Simulation summary

One Kr atom in amorphous La2Si2O7 was studied in rev-vdW-DF2 on r2SCAN+rVV10 geometries (remark: not checked against measurements; a learned potential made the glass; in some cells a lower path may be missing, or the top is approximate, as no saddle converged, or what the saddle joins is unconfirmed, or one of the path's saddles is unconfirmed, so the barrier may be too low, or the energy may include a settling of the glass, or the gas only turns or shifts at the saddle), where its permeation energy barrier ΔE_perm (top of the easiest pathway through the glass, with the free gas as zero), median value for 5 cells equals 3.31 eV.

the Al(C2H5)3···Zn(C2H5)(CH3) product complex formed by gas-phase ligand exchange between Al(C2H5)2(CH3) and Zn(C2H5)2 (calculated as a singlet) was studied in r2SCAN-D4//ωB97X-D3(BJ) (remark: not checked against measurements), where its H_rel (298 K, separated reactants as zero) equals -57.7 kJ mol⁻¹.

the gas-phase abstraction Si(CH3)3(N(CH3)2) + O → Si(CH2)(CH3)2(N(CH3)2) + OH was studied in ωB97M-V//ωB97X-D3(BJ), where its Eckart tunneling correction factor for the highest transition state at 100 °C equals 3.5, its Eckart tunneling correction factor for the highest transition state at 200 °C equals 2.3, its Eckart tunneling correction factor for the highest transition state at 300 °C equals 1.8 and its Eckart tunneling correction factor for the highest transition state at 400 °C equals 1.6.

the gas-phase dissociative electron attachment e⁻ + InMe2(iPr-amd) → InMe2 + iPr-amd⁻ (iPr-amd: N,N'-diisopropylacetamidinato) was studied in PBE0-D3(BJ)//ωB97X-D3(BJ) (remark: not checked against measurements), where its thermochemical threshold at 0 K equals 1.83 eV.

a vertically stacked bilayer of SnSSe over SnS2 (SnSSe ordered Se-Sn-S from below) in AbC CbA stacking (stacking written from the bottom layer up, anion sites capitalized, lattice mismatch fully accommodated by strain) was studied in rev-vdW-DF2 (remark: not checked against measurements), where its change in electrostatic potential from the bottom vacuum to the top vacuum equals -350.7 mV.

Within DFT-LDA, antipolar orthorhombic (Pbca) HfO2 with Cr on 12.5% of the cation sites and compensating vacancies on 3.12% of the O sites (stress-free, one quasi-random Hf28Cr4O62 cell) (remark: not checked against measurements) is found to have a shortest cell edge in the pseudocubic setting of 4.942 Å, an intermediate axis length of the pseudocubic unit cell of 4.966 Å and a maximum pseudocubic lattice parameter of 5.124 Å.

Within r2SCAN meta-GGA, Cu_Al in sapphire (alumina) (total spin moment of 1 μB in the +1 charge state and 2 μB in the 0 charge state) (remark: from an extrapolated curve; such values missed their lab check) is found to have a Franck–Condon shift d_FC in charge state +1, from the geometry of charge state 0 of 0.69 eV and an electron–phonon coupling strength (Huang–Rhys factor) in charge state +1, from the geometry of charge state 0 of 8.8.

C on O's site next to N on O's site in HfZrO4 in Pc (polar orthorhombic phase, Hf and Zr in alternate (001) planes, charge +3, at a 4-fold site of O and a 3-fold site of O, C1 symmetry) was studied in PBEsol at r2SCAN's lattice (remark: the structure may be metastable in r2SCAN), where its length of the defect's C-N bond equals 1.312 Å.

Within transition-state theory on r2SCAN+rVV10, the reaction Si-Si + HCl → Si-Cl + H-Si of one molecule with one Si-Si bond in silicon-rich a-SiN:H ([H] = 13 at.%, cell composition Si52N56H16) (at one 2.43 Å bond picked for a low transition state, with the attacked Si bonded to 1 H, 2 N and 1 Si, and the leaving Si to 3 N and 1 Si at angles of 91°, 98° and 145° to the bond) (remark: not checked against measurements; the glass is a bond-switching model; no tunnelling or back reaction) is found to have a log₁₀ A (pre-exponential factor A in s⁻¹, with zero-point correction, 900 °C) of 12.9.

The band of the Si-O stretch of OH bonded to Si (mixed with the motion of the slab's own bonds; bend of OH bonded to Si; the higher in wavenumber of 2 such; one mode per cell) at the reacting site after the step O-H* + O-Si(nPr)Cl2* → (O)2Si(nPr)Cl* + HCl (earlier: Si(nPr)Cl3 binds at O-H and loses Cl as HCl) on a-SiO2 terminated by OH at an areal density of 4.1 nm⁻² (in-plane cell area of 1.5 nm²) was studied in rev-vdW-DF2 (remark: one small patch, and a learned potential made the glass; the product may have lower forms), where its mean length of the bonds involved in the stretch equals 1.612 Å.

Within r2SCAN-D4//ωB97X-D3(BJ), the gas-phase ion-pair formation e⁻ + V(NtBu)Br3 → VBr3⁻ + NtBu⁺ (rearranged) + e⁻ (remark: not checked against measurements; the double hybrid and the other functionals disagree) is found to have a thermochemical threshold at 0 K of 7.30 eV.

A Zn atom (neighbours O at 1.86, 2.00, 2.09 and 2.29 Å; nearest metal Ga at 2.85 Å; 3.85 Å from the defect) at an O vacancy (charge +2; the missing O was bonded to 2 Ga and 2 Zn; nearest metals Ga at 2.1 Å, Ga at 2.3 Å, Zn at 2.4 Å, Zn at 2.7 Å and Ga at 3.6 Å) in amorphous Ga-Zn oxide (Ga:Zn = 2:1) was studied in HSE06 on r2SCAN geometries (remark: such values missed their lab check; a learned potential made the glass; the sign means little, as η is near 1), where its QCC C_Q for Zn-67 equals -36.6 MHz and its asymmetry parameter η of the electric field gradient tensor equals 0.84.

Within r2SCAN meta-GGA, the H_i–H_i center in CuAu-I ordered In0.5Ga0.5As in #115 (In and Ga in alternate (001) planes (the real alloy is mostly random), charge 0, Cs symmetry, local vibrational mode: the highest of 4, mainly a stretch of H-H) is found to have an anharmonic fundamental wavenumber without mode coupling of 3903 1/cm, a first-overtone band position including anharmonicity of 7501 1/cm, an anharmonic fundamental ν_01 of the doubly deuterated isotopologue (both H → D) of 2822 1/cm, an anharmonic isotopic frequency ratio ν_H/ν_D of 1.383 and a (ν_anh − ν_harm)/ν_harm of -6.9 %.

Within optB88-vdW on rev-vdW-DF2 geometries, an ordered monolayer of the carboxylic acid C11H5F17O2 (R-COOH → RCOO* + ½ H2, R = 1H,1H,2H,2H-perfluorodecyl) on bare Au(111) substrate (2.75 molecules/nm², 1 per cell) (remark: not checked against measurements; noisy by about 0.05 eV; without the herringbone reconstruction) is found to have a work function of the unfunctionalized surface of 5.49 eV.

the reaction 13/2 [Al(N(CH3)2)3]2(g) + 12 Ti(CH3)Cl3(g) → Ti3Al(s) + 12 Al(N(CH3)2)2(CH3)(g) + 9 TiCl4(g) + 15 CH3NCH2(g) + 15/2 H2(g) was studied in ωB97M-V with measured sublimation enthalpies and rev-vdW-DF2's formation energy of the solid (remark: this method missed its lab check), where its heat of reaction at 298 K (ΔH) equals 32.06 eV.

Within HSE06-D3(BJ)//r2SCAN+rVV10, the reaction O-H* + MoO2Cl2 → O-MoO2Cl* + HCl (first ligand exchange) on hydroxylated wurtzite ZnO(10-10), with 3.0 terminal OH, 3.0 bridging OH and 3.0 H2O per nm² (in-plane supercell area of 1.34 nm²) is found to have a calculated band gap of the thin slab before the reaction step (surface states included) of 3.11 eV, a vacuum-referenced highest occupied level of the unreacted slab of -6.80 eV and a vacuum-referenced LUMO level of the slab prior to the reaction of -3.69 eV.